{"formula": "In_5 on clean rutile TiO2(110)", "case": "lowest form found, unreacted with the surface", "xc": "r²SCAN+rVV10", "remark": "this method missed its lab check; a larger cell may hold a lower, longer shape; depends on the slab's thickness", "binding energy per atom relative to isolated adatoms (positive = bound) [eV]": -0.36, "binding energy of one atom to the rest of the adsorbed cluster, relative to an isolated adatom (positive if bound) [eV]": -0.51, "binding energy per atom relative to free atoms (positive = bound) [eV]": 2.36, "E_3 + E_2 − EN (adsorbed clusters, N the total number of atoms) [eV]": -0.68}
{"formula": "2-atom bismuth cluster on oxygen-covered Mo(110) (1/2 monolayer, three-fold hollows, 2×1)", "case": "lowest form found, unreacted with the surface", "xc": "RPBE", "remark": "the same calculation in r2SCAN+rVV10 missed its lab check", "binding energy per atom relative to isolated adatoms (positive = bound) [eV]": -0.02, "binding energy of one atom to the rest of the adsorbed cluster, relative to an isolated adatom (positive if bound) [eV]": -0.04, "binding energy per atom relative to free atoms (positive = bound) [eV]": 2.22}
{"formula": "supported Fe_6 cluster on bare GaAs(110)", "case": "lowest form found, unreacted with the surface", "xc": "r²SCAN+rVV10", "remark": "this method missed its lab check; a larger cell may hold a lower, longer shape; rests on an intact structure that is metastable against reacting with the surface", "binding energy per atom relative to isolated adatoms (positive = bound) [eV]": 0.60, "binding energy of one atom to the rest of the adsorbed cluster, relative to an isolated adatom (positive if bound) [eV]": 1.06, "E_form per atom (vs. bulk metal) [eV]": 1.48, "binding energy per atom relative to free atoms (positive = bound) [eV]": 3.40, "E_3 + E_3 − EN (adsorbed clusters, N the total number of atoms) [eV]": 1.20}
{"formula": "a 6-atom W cluster on α-cristobalite SiO2(101) with 2.4 OSiMe3 and 2.4 OH per nm²", "case": "lowest form found, unreacted with the surface", "xc": "PBEsol", "remark": "the same calculation in r2SCAN+rVV10 missed its lab check; may include a change of the surface itself; an atom lies within the surface; includes the cost of raising sunken adatoms to the surface; rests on an intact structure that is metastable against reacting with the surface", "binding energy per atom relative to isolated adatoms (positive = bound) [eV]": 5.20, "binding energy of one atom to the rest of the adsorbed cluster, relative to an isolated adatom (positive if bound) [eV]": 6.67}
{"formula": "a 6-atom Nb cluster on Ag(111)", "case": "lowest form found, unreacted with the surface", "xc": "PBEsol", "remark": "the same calculation in r2SCAN+rVV10 missed its lab check", "binding energy per atom relative to isolated adatoms (positive = bound) [eV]": 2.73, "binding energy of one atom to the rest of the adsorbed cluster, relative to an isolated adatom (positive if bound) [eV]": 3.22, "E_form per atom (vs. bulk metal) [eV]": 1.88, "E_4 + E_2 − EN (adsorbed clusters, N the total number of atoms) [eV]": 2.38, "E_3 + E_3 − EN (adsorbed clusters, N the total number of atoms) [eV]": 2.82}
{"formula": "5-atom Ni cluster on CH3-terminated Si(111), with one CH3 per top-layer Si atom", "case": "lowest form found, unreacted with the surface", "xc": "PBEsol", "remark": "the same calculation in r2SCAN+rVV10 missed its lab check; an atom lies within the surface; the lowest form lies wholly beneath the top layer; a larger cell may hold a lower, longer shape", "binding energy per atom relative to isolated adatoms (positive = bound) [eV]": 0.29, "binding energy of one atom to the rest of the adsorbed cluster, relative to an isolated adatom (positive if bound) [eV]": 0.40, "E_form per atom (vs. bulk metal) [eV]": 0.20, "E_3 + E_2 − EN (adsorbed clusters, N the total number of atoms) [eV]": 0.86}
{"formula": "supported Ag_2 cluster on bare RuAl(110)", "case": "lowest form found, unreacted with the surface", "xc": "RPBE", "remark": "the same calculation in r2SCAN+rVV10 missed its lab check", "binding energy per atom relative to isolated adatoms (positive = bound) [eV]": 0.09, "binding energy of one atom to the rest of the adsorbed cluster, relative to an isolated adatom (positive if bound) [eV]": 0.17, "E_form per atom (vs. bulk metal) [eV]": -0.07, "binding energy per atom relative to free atoms (positive = bound) [eV]": 2.08}
{"formula": "Mg_4/Ge(100)-p(2×2), clean, asymmetric dimers", "case": "lowest form found, unreacted with the surface", "xc": "r²SCAN+rVV10", "remark": "this method missed its lab check; an atom lies within the surface; the flat form isn't level", "binding energy per atom relative to isolated adatoms (positive = bound) [eV]": 0.12, "E_form per atom (vs. bulk metal) [eV]": -0.24, "binding energy per atom relative to free atoms (positive = bound) [eV]": 2.05, "E_2 + E_2 − EN (adsorbed clusters, N the total number of atoms) [eV]": 0.31}
{"formula": "adsorbed bismuth cluster of 6 atoms on single-layer MoSe2", "case": "lowest form found, unreacted with the surface", "xc": "PBEsol", "remark": "the same calculation in r2SCAN+rVV10 missed its lab check; a cluster changed between flat and heaped in this method; the flat form isn't level", "binding energy per atom relative to isolated adatoms (positive = bound) [eV]": 2.11, "binding energy of one atom to the rest of the adsorbed cluster, relative to an isolated adatom (positive if bound) [eV]": 2.56, "binding energy per atom relative to free atoms (positive = bound) [eV]": 2.47, "E_4 + E_2 − EN (adsorbed clusters, N the total number of atoms) [eV]": 1.48, "E_3 + E_3 − EN (adsorbed clusters, N the total number of atoms) [eV]": 2.59}
{"formula": "a 6-atom Mg cluster on Rh(111)", "case": "lowest form found, unreacted with the surface", "xc": "RPBE", "remark": "the same calculation in r2SCAN+rVV10 missed its lab check; a larger cell may hold a lower, longer shape; the program warned about an electronic state", "binding energy per atom relative to isolated adatoms (positive = bound) [eV]": 0.00, "binding energy of one atom to the rest of the adsorbed cluster, relative to an isolated adatom (positive if bound) [eV]": 0.00, "E_form per atom (vs. bulk metal) [eV]": -0.74, "binding energy per atom relative to free atoms (positive = bound) [eV]": 2.07, "E_4 + E_2 − EN (adsorbed clusters, N the total number of atoms) [eV]": 0.03, "E_3 + E_3 − EN (adsorbed clusters, N the total number of atoms) [eV]": -0.10}
{"formula": "6-atom molybdenum cluster supported on bare β-Si3N4(0001)", "case": "lowest form found, unreacted with the surface", "xc": "r²SCAN+rVV10", "remark": "this method missed its lab check; the intact adatom is only metastable; the surface is metastable, as it has a lower form; the flat form isn't level", "binding energy per atom relative to isolated adatoms (positive = bound) [eV]": -0.20}
{"formula": "adsorbed tantalum cluster of 2 atoms on single-layer MoTe2", "case": "lowest form found, unreacted with the surface", "xc": "r²SCAN+rVV10", "remark": "this method missed its lab check; rests on an intact structure that is metastable against reacting with the surface; the program warned about an electronic state", "binding energy per atom relative to isolated adatoms (positive = bound) [eV]": 1.09, "binding energy of one atom to the rest of the adsorbed cluster, relative to an isolated adatom (positive if bound) [eV]": 2.18}
{"formula": "Bi_n cluster (n = 6) adsorbed on a 1T-phase SnS2 monolayer", "case": "lowest form found, unreacted with the surface", "xc": "rev-vdW-DF2", "remark": "the same calculation in r2SCAN+rVV10 missed its lab check; the intact adatom is only metastable", "binding energy per atom relative to isolated adatoms (positive = bound) [eV]": 1.04, "binding energy of one atom to the rest of the adsorbed cluster, relative to an isolated adatom (positive if bound) [eV]": 0.96}
{"formula": "adsorbed rhenium cluster of 4 atoms on single-layer MoS2", "case": "lowest form found, unreacted with the surface", "xc": "PBEsol", "remark": "the same calculation in r2SCAN+rVV10 missed its lab check; the intact adatom is only metastable; rests on an intact structure that is metastable against reacting with the surface", "binding energy per atom relative to isolated adatoms (positive = bound) [eV]": 2.88, "binding energy of one atom to the rest of the adsorbed cluster, relative to an isolated adatom (positive if bound) [eV]": 4.66}
{"formula": "a 2-atom Bi cluster on monolayer WS2", "case": "lowest form found, unreacted with the surface", "xc": "PBEsol", "remark": "the same calculation in r2SCAN+rVV10 missed its lab check", "binding energy per atom relative to isolated adatoms (positive = bound) [eV]": 1.39, "binding energy of one atom to the rest of the adsorbed cluster, relative to an isolated adatom (positive if bound) [eV]": 2.79, "binding energy per atom relative to free atoms (positive = bound) [eV]": 1.62}
{"formula": "Zn_3 on TiN(111):O, with O in all sites of the next N layer", "case": "lowest form found, unreacted with the surface", "xc": "PBEsol", "remark": "the same calculation in r2SCAN+rVV10 missed its lab check; an idealized termination; the flat form isn't level", "binding energy per atom relative to isolated adatoms (positive = bound) [eV]": 0.76, "binding energy of one atom to the rest of the adsorbed cluster, relative to an isolated adatom (positive if bound) [eV]": 1.13, "E_form per atom (vs. bulk metal) [eV]": 0.77, "binding energy per atom relative to free atoms (positive = bound) [eV]": 0.82}
{"formula": "supported Ti_2 cluster on bare NiAl(110)", "case": "lowest form found, unreacted with the surface", "xc": "RPBE", "remark": "the same calculation in r2SCAN+rVV10 missed its lab check", "binding energy per atom relative to isolated adatoms (positive = bound) [eV]": 0.13, "binding energy of one atom to the rest of the adsorbed cluster, relative to an isolated adatom (positive if bound) [eV]": 0.25, "E_form per atom (vs. bulk metal) [eV]": 1.10, "binding energy per atom relative to free atoms (positive = bound) [eV]": 3.72}
{"formula": "a 2-atom Re cluster on bare θ-TaN(0001), ending in Ta", "case": "lowest form found, unreacted with the surface", "xc": "PBEsol", "remark": "the same calculation in r2SCAN+rVV10 missed its lab check", "binding energy per atom relative to isolated adatoms (positive = bound) [eV]": -0.03, "binding energy of one atom to the rest of the adsorbed cluster, relative to an isolated adatom (positive if bound) [eV]": -0.06, "E_form per atom (vs. bulk metal) [eV]": 1.19, "binding energy per atom relative to free atoms (positive = bound) [eV]": 7.59}
{"formula": "2-atom Nb cluster supported on H-covered Ru(0001) (one full layer of H, all in fcc hollows)", "case": "lowest form found, unreacted with the surface", "xc": "RPBE", "remark": "the same calculation in r2SCAN+rVV10 missed its lab check; rests on an intact structure that is metastable against reacting with the surface", "binding energy per atom relative to isolated adatoms (positive = bound) [eV]": -0.18, "binding energy of one atom to the rest of the adsorbed cluster, relative to an isolated adatom (positive if bound) [eV]": -0.36, "E_form per atom (vs. bulk metal) [eV]": 1.81, "binding energy per atom relative to free atoms (positive = bound) [eV]": 4.57}